Calculated properties

## B1 KI
SevenNet-0+D3(BJ) (machine-learned potential) results
elastic constant C11: 28.05 GPa
elastic constant C12: -0.02 GPa
elastic constant C44: -2.89 GPa
experiment: C11 27.6 GPa (295 K), C12 4.3 GPa (rocksalt), C44 3.69 GPa (single crystal, 300 K)

## InAgNi (space group P3m1)
SevenNet-0 (machine-learned potential) results
elastic constant C11: 118.6 GPa
elastic constant C12: 97.66 GPa
elastic constant C13: 76.46 GPa
elastic constant C33: 125.3 GPa
elastic constant C44: 7.21 GPa

## Zn2SnSiO6 (space group R3)
MACE-MPA-0 (machine-learned potential) results
elastic constant C11: 287.9 GPa
elastic constant C12: 123.8 GPa
elastic constant C13: 51.77 GPa
elastic constant C33: 187.1 GPa
elastic constant C44: 4.69 GPa

## Ni4HgCdO8 (space group F-43m)
CHGNet 0.3.0 (machine-learned potential) results
elastic constant C11: 83.10 GPa
elastic constant C12: 127.8 GPa
elastic constant C44: 36.37 GPa

## NbMoN2 (space group P4/mmm)
PET-MAD-S 1.6 (machine-learned potential) results
elastic constant C11: 320.5 GPa
elastic constant C12: 363.8 GPa
elastic constant C13: 125.9 GPa
elastic constant C33: 573.9 GPa
elastic constant C44: 9.60 GPa

## Sn3C3Si2 (space group P3m1)
SevenNet-l3i5 (machine-learned potential) results
elastic constant C11: 181.1 GPa
elastic constant C12: 87.06 GPa
elastic constant C13: 21.28 GPa
elastic constant C33: 81.35 GPa
elastic constant C44: -20.13 GPa

## AuSb2 (space group Fm-3m)
DFT-PBE results
elastic constant C11: 81.28 GPa
elastic constant C12: 67.70 GPa
elastic constant C44: -8.01 GPa

## Ga2O3 (space group P-3m1)
PET-OMat-S (machine-learned potential) results
elastic constant C11: 205.8 GPa
elastic constant C12: 201.6 GPa
elastic constant C13: 21.00 GPa
elastic constant C33: 71.86 GPa
elastic constant C44: 11.14 GPa

## CaRb2H2Cl2 (space group P4/mmm)
SevenNet-l3i5+D3(BJ) (machine-learned potential) results
remark: doubtful: the cell is unstable against strain in DFT
elastic constant C11: 37.11 GPa
elastic constant C12: 17.39 GPa
elastic constant C13: -0.24 GPa
elastic constant C33: 17.43 GPa
elastic constant C44: -1.80 GPa

## HfFe2 (space group Fd-3m)
DFT-PBEsol results
remark: doubtful
elastic constant C11: 276.4 GPa
elastic constant C12: 137.4 GPa
ν_VRH: 0.294
isotropic aggregate VP: 5.046 km s⁻¹

## Mg2Au3 (space group P-3m1)
SevenNet-0 (machine-learned potential) results
elastic constant C11: 97.09 GPa
elastic constant C12: 91.69 GPa
elastic constant C13: 50.76 GPa
elastic constant C33: 111.0 GPa
elastic constant C44: 14.24 GPa

## SnAgNi2 (space group F-43m)
DFT-PBE results
remark: doubtful: the cell is unstable against strain in DFT
elastic constant C11: 116.4 GPa
elastic constant C12: 134.0 GPa
elastic constant C44: 49.49 GPa

## TiGe (space group F-43m)
DFT (LDA) results
remark: doubtful: the cell is unstable against strain in DFT
elastic constant C11: 57.35 GPa
elastic constant C12: 77.68 GPa
elastic constant C44: -20.55 GPa

## ZnMg2As2 (space group I4/mmm)
PET-OMat-S (machine-learned potential) results
elastic constant C11: 75.82 GPa
elastic constant C12: 38.40 GPa
elastic constant C13: 12.64 GPa
elastic constant C33: 119.2 GPa
elastic constant C44: -76.34 GPa

## BeBaSe2 (space group P3m1)
PET-OMat-S+D3(BJ) (machine-learned potential) results
elastic constant C11: 34.13 GPa
elastic constant C12: 25.85 GPa
elastic constant C13: 26.66 GPa
elastic constant C33: 114.3 GPa
elastic constant C44: -114.6 GPa

## Cd3SiO (space group Pm-3m)
DFT-PBEsol results
elastic constant C11: 108.3 GPa
elastic constant C12: 67.58 GPa
elastic constant C44: -6.87 GPa